First-principles data

Within EAM (force field), ZrTiPd [P4/mmm, no. 123] (remark: doubtful: it relaxed to a cell whose proportions differ from the given one's by over 8%) is found to have a lowest optical-branch frequency at the BZ center (negative for an imaginary mode) of 90.72 1/cm.
Within SevenNet-0 (machine-learned potential), V4Cr [R-3m, no. 166] is found to have a lowest optical-branch frequency at the BZ center (negative for an imaginary mode) of 122.7 1/cm.
V4CrCo [P4/mmm] was studied in PET-OMat-S (machine-learned potential), where its lowest optical-branch frequency at the BZ center (negative for an imaginary mode) equals 112.0 1/cm.
Within PBEsol, V2Pd5 [C2/c, no. 15] is found to have a lowest optical-branch frequency at the BZ center (negative for an imaginary mode) of 84.76 1/cm.
LaScZn2 [P4/mmm, no. 123] was studied in PBEsol, where its lowest optical-branch frequency at the BZ center (negative for an imaginary mode) equals 91.23 1/cm.
Within rVV10, CaBi2S4 [R-3m, no. 166] is found to have a lowest optical-branch frequency at the BZ center (negative for an imaginary mode) of 30.89 1/cm.
Within PET-OMat-S (machine-learned potential), Ba3Ga2Ge2 [Immm, no. 71] is found to have a lowest optical-branch frequency at the BZ center (negative for an imaginary mode) of 48.26 1/cm.
Within PBEsol, La4Ir2Rh [C2/m, no. 12] is found to have a lowest optical-branch frequency at the BZ center (negative for an imaginary mode) of 51.14 1/cm.